adsorbed CH3C(O)CHC(CH2)O on Al/Ru-terminated RuAl(110)
functional: rev-vdW-DF2
net Bader charge on the adsorbate: -1.87 e
work function change on adsorption (one adsorbate per 1.01 nm²): -0.56 eV
highest harmonic wavenumber of the adsorbate: 3072 cm-1

H2* on Si-terminated PtSi(011) (b < a < c) at a preadsorbed H coverage of 5.1 nm⁻², 1.58 nm² cell
functional: rev-vdW-DF2
net Bader charge on the adsorbate: -0.01 e
work function change on adsorption: -0.01 eV
highest harmonic wavenumber of the adsorbate: 4266 cm-1

SiMe3(NMe2) adsorbed on bare GaP(110), coverage 0.80 per nm², intact
functional: r2SCAN+rVV10
net Bader charge on the adsorbate: 0.09 e
vacuum level shift on adsorption: -1.12 eV

Ti(C6H6)2 adsorbed on a silicon-terminated C54 TiSi2(111) surface already carrying 3.9 N(CH3)2 per square nanometer, 1.82 nm² cell
functional: rev-vdW-DF2
net Bader charge on the adsorbate: -0.01 e
work function change on adsorption: 0.00 eV
highest harmonic wavenumber of the adsorbate: 3127 cm-1

RuO4 adsorbed on Ge(100)-(2×1), with one H on each dimer atom, coverage 0.78 per nm², intact
functional: r2SCAN+rVV10
remark: the gap nearly closes, so it's sensitive to the cell and method; at best metastable, as a reacted form is lower in r2SCAN+rVV10
net Bader charge on the adsorbate: -0.42 e
vacuum level shift on adsorption: 0.42 eV

Co(CH2CHCH2)(CO)3 adsorbed on a silicon-terminated CoSi2(111) slab precovered with 6.1 cobalt atoms per nm², 1.49 nm² cell
functional: rev-vdW-DF2
remark: a bond is so stretched that an adsorbate may be little more than its pieces
net Bader charge on the adsorbate: -0.73 e
work function change on adsorption: 0.22 eV
highest harmonic wavenumber of the adsorbate: 3117 cm-1

CoCp2 adsorbed on Co/Si-terminated CoSi(100) precovered with 3.8 I per nm², 1.56 nm² cell
functional: rev-vdW-DF2
remark: the search may have missed a lower arrangement of the layer
net Bader charge on the adsorbate: 0.51 e
work function change on adsorption: -1.05 eV
highest harmonic wavenumber of the adsorbate: 3157 cm-1

N(CH3)2 adsorbed on Mo/Si-terminated tetragonal MoSi2(110)
functional: rev-vdW-DF2
net Bader charge on the adsorbate: -0.35 e
work function change on adsorption (one adsorbate per 1.25 nm²): -0.34 eV
highest harmonic wavenumber of the adsorbate: 2975 cm-1

atomic hydrogen adsorbed on the Si-terminated (110) surface of Mo3Si with 3.0 preadsorbed CO per nm², 1.35 nm² cell
functional: rev-vdW-DF2
net Bader charge on the adsorbate: -0.38 e
work function change on adsorption: 0.00 eV
highest harmonic wavenumber of the adsorbate: 1227 cm-1

aniline adsorbed on bare Si(111), with adatoms and rest atoms (2×2), coverage 0.65 per nm², intact
functional: r2SCAN+rVV10
remark: some Bader basins are ill defined
net Bader charge on the adsorbate: -1.04 e

RuF5(ads) on H-precovered Ru(0001) with an H areal density of 11.8 × 10^14 cm⁻², 1.02 nm² cell
functional: rev-vdW-DF2
net Bader charge on the adsorbate: -1.43 e
work function change on adsorption: 1.32 eV
highest harmonic wavenumber of the adsorbate: 607 cm-1

adsorbed SiH2SiH2 on the Ni-terminated δ-phase Ni2Si(100) slab (lattice parameters b < a < c) with a preadsorbed PF3 coverage of 2.9 nm⁻², 1.05 nm² cell
functional: rev-vdW-DF2
remark: the layer rearranges into a higher form than its reference, and a lower one may exist
net Bader charge on the adsorbate: 0.29 e
work function change on adsorption: -0.16 eV
highest harmonic wavenumber of the adsorbate: 2108 cm-1

NiI/NiAl(100) (Al-terminated)
functional: rev-vdW-DF2
net Bader charge on the adsorbate: -2.00 e
work function change on adsorption (one adsorbate per 1.0 nm²): 0.30 eV
highest harmonic wavenumber of the adsorbate: 231 cm-1

EtSH adsorbed on AlN(0001), with three F for every four top Al atoms, coverage 1.00 per nm², intact
functional: r2SCAN+rVV10
remark: the slab has an unscreened polarization field; a bond of the surface opens
net Bader charge on the adsorbate: 0.07 e
vacuum level shift on adsorption: -0.02 eV

CH3NCH2 adsorbed on Si-terminated NbSi2(10-12) precovered with 13.7 Si per nm², 1.53 nm² cell
functional: rev-vdW-DF2
remark: the surface itself rearranges; the layer rearranges into a lower form than its reference
net Bader charge on the adsorbate: -1.36 e
work function change on adsorption: -0.27 eV
highest harmonic wavenumber of the adsorbate: 2990 cm-1

adsorbed HCHO on Rh(111) bearing 1.3 preadsorbed 1,1,1,5,5,5-hexafluoroacetylacetonate (hfac) groups per nm², 1.57 nm² cell, hfac: hexafluoroacetylacetonate
functional: rev-vdW-DF2
net Bader charge on the adsorbate: -0.37 e
work function change on adsorption: -0.10 eV
highest harmonic wavenumber of the adsorbate: 2995 cm-1

OH_ad on the CoAl(110) facet terminated by both Al and Co and already bearing AlCl at a surface density of 6.6 nm⁻², 0.91 nm² cell
functional: rev-vdW-DF2
net Bader charge on the adsorbate: -0.84 e
work function change on adsorption: -0.15 eV
highest harmonic wavenumber of the adsorbate: 3593 cm-1

SiCl4 adsorbed on a silicon-terminated NiSi2(111) slab precovered with 8.7 chlorine atoms per nm², 1.15 nm² cell
functional: rev-vdW-DF2
remark: the surface itself rearranges
net Bader charge on the adsorbate: 0.01 e
work function change on adsorption: -0.01 eV
highest harmonic wavenumber of the adsorbate: 595 cm-1

adsorbed CH3CHC on θ-CuAl2(101) with mixed Al/Cu termination
functional: rev-vdW-DF2
net Bader charge on the adsorbate: -1.39 e
work function change on adsorption (one adsorbate per 1.41 nm²): -0.25 eV
highest harmonic wavenumber of the adsorbate: 3002 cm-1

atomic N adsorbed on chlorinated α-Al2O3(0001), with 5.1 terminal Cl and 5.1 bridging OH per nm², coverage 0.73 per nm²
functional: r2SCAN+rVV10
remark: at best metastable, as a reacted form is lower in r2SCAN+rVV10
net Bader charge on the adsorbate: -0.05 e
vacuum level shift on adsorption: -0.08 eV
magnitude of the adsorbate's Hirshfeld spin moment: 2.74 μB

O3 on GaN(10-10) where each outermost Ga holds one NH2 and each outermost N holds one H, coverage 1.01 per nm², intact
functional: r2SCAN+rVV10
remark: at best metastable, as a reacted form is lower in r2SCAN+rVV10
net Bader charge on the adsorbate: -0.36 e
vacuum level shift on adsorption: 0.26 eV

adsorbed CH4 on graphite(0001), coverage 0.77 per nm², intact
functional: r2SCAN+rVV10
net Bader charge on the adsorbate: 0.00 e
work function change on adsorption: -0.01 eV

Ti(CH3)Cl3 adsorbed on Al-terminated γ-TiAl(110) precovered with 8.8 Cl per nm², 1.37 nm² cell
functional: rev-vdW-DF2
remark: the surface itself rearranges; the layer rearranges into a lower form than its reference; an adsorbed state may be short-lived; the search may have missed a lower arrangement of the layer; may include a further rebuilding of the surface; the layer is metastable
net Bader charge on the adsorbate: -0.04 e
work function change on adsorption: -0.10 eV
highest harmonic wavenumber of the adsorbate: 3014 cm-1

CO/β-Si3N4(0001) with 6.0 Cl nm⁻² and 6.0 NH nm⁻², coverage 0.67 per nm², intact
functional: r2SCAN+rVV10
net Bader charge on the adsorbate: 0.00 e
vacuum level shift on adsorption: -0.02 eV

Mo(cyclo[CCHCHCHCHCH])/Mo(321) with a preadsorbed C coverage of 7.2 atoms nm⁻², 1.11 nm² cell
functional: rev-vdW-DF2
remark: the surface itself rearranges; the layer rearranges into a higher form than its reference, and a lower one may exist
net Bader charge on the adsorbate: -0.98 e

HCOO adsorbed on Ir(111) precovered with 1.9 (Cp) per nm², 1.61 nm² cell
functional: rev-vdW-DF2
remark: the layer has a lower arrangement that the search missed
net Bader charge on the adsorbate: -0.56 e
work function change on adsorption: -0.07 eV
highest harmonic wavenumber of the adsorbate: 2929 cm-1

CHNH on Al/Cu-terminated η2-CuAl(001) (axis setting b < c < a)
functional: rev-vdW-DF2
net Bader charge on the adsorbate: -1.00 e
work function change on adsorption (one adsorbate per 1.23 nm²): -0.36 eV
highest harmonic wavenumber of the adsorbate: 3329 cm-1

B2H6 adsorbed at a hydroxylated β-Ga2O3(010) surface with 5.8 singly coordinated and 5.8 bridging OH per nm², coverage 0.73 per nm², intact
functional: r2SCAN+rVV10
net Bader charge on the adsorbate: 0.01 e
vacuum level shift on adsorption: 0.18 eV

SiHCl3 on Ni/Si-terminated NiSi(111) with 7.8 preadsorbed Ni atoms/nm², 1.16 nm² cell
functional: rev-vdW-DF2
remark: an adsorbed state may be short-lived; it may split as it lands
net Bader charge on the adsorbate: -0.28 e
work function change on adsorption: 0.30 eV
highest harmonic wavenumber of the adsorbate: 1688 cm-1

Si(OEt)4 adsorbed on bare wurtzite ZnO(10-10), coverage 0.54 per nm², intact
functional: r2SCAN+rVV10
net Bader charge on the adsorbate: 0.16 e
vacuum level shift on adsorption: -0.51 eV

hexafluorobutadiene adsorbed on bare hexagonal La2O3(0001), coverage 0.83 per nm², intact
functional: r2SCAN+rVV10
remark: at best metastable, as a reacted form is lower in r2SCAN+rVV10
net Bader charge on the adsorbate: -0.29 e
vacuum level shift on adsorption: 0.86 eV

adsorbed CH2CHCHCH on Hf/N-terminated HfN(100)
functional: rev-vdW-DF2
net Bader charge on the adsorbate: -1.50 e
work function change on adsorption (one adsorbate per 1.03 nm²): 0.59 eV
highest harmonic wavenumber of the adsorbate: 2982 cm-1